1. MoCrC2 (space group P63/mmc), neutral C vacancy, 32-atom cell: r²SCAN+rVV10 density of states within about 0.4 eV of the Fermi level 0.395 states/eV per atom
2. Li₂CdSiGe₂ (space group R3m), Pb substituting for Li (site 2 of 2), 1/8 substitution: PBE density of states within about 0.4 eV of the Fermi level 0.277 states/eV per atom
3. BaSrTa2O6 (space group P4/mmm): PBEsol density of states within about 0.4 eV of the Fermi level 0.242 states/eV per atom
4. FeNiTi₂O₆ (space group R3): PBEsol (remark: doubtful) density of states within about 0.4 eV of the Fermi level 0.417 states/eV per atom, spin polarisation near the Fermi level -99.64 %
5. Mo₂Pt₃Au₃ (space group P4mm): revPBE density of states within about 0.4 eV of the Fermi level 1.537 states/eV per atom
6. Nb3In (space group Pm-3n): PBE density of states within about 0.4 eV of the Fermi level 1.357 states/eV per atom
7. Ti₂Ta₂C₃ (space group R3m), neutral missing C atom (site 3 of 3), 28-atom host supercell: PBE (remark: doubtful: the average over energy may be far from the value at the Fermi level itself, and can even change the other way) density of states within about 0.4 eV of the Fermi level 0.557 states/eV per atom
8. ordered Ta₀.₅Nb₀.₅N (space group P-6m2): PBEsol density of states within about 0.4 eV of the Fermi level 0.191 states/eV per atom